DFT results

- alpha-Al2O3, iridium substitutional on aluminum, charge -2, spin 1, about C3 symmetry, nucleus: Al with 6 O at 1.78 to 2.00 Å, 3.63 Å from the atom with the most spin, mean of 3 alike: HSE06 (remark: this charge is never the stable one; the isotropic part lacks core polarization) ²⁷Al principal hyperfine constant A_ii (smallest in magnitude) 1.11 MHz, intermediate-magnitude principal value of the ²⁷Al hyperfine tensor 1.64 MHz, aluminum-27 A-tensor principal value with the largest magnitude 2.62 MHz
- wurtzite AlN (P63mc), Pt on Al's site, charge +1, spin 1, about C3v symmetry, nucleus: Al with 4 N at 1.88 to 1.94 Å, 3.22 Å from the atom with the most spin, mean of 3 alike: HSE06 (remark: the isotropic part lacks core polarization) ²⁷Al principal hyperfine constant A_ii (smallest in magnitude) 3.27 MHz, intermediate-magnitude principal value of the ²⁷Al hyperfine tensor 3.64 MHz, aluminum-27 A-tensor principal value with the largest magnitude 5.09 MHz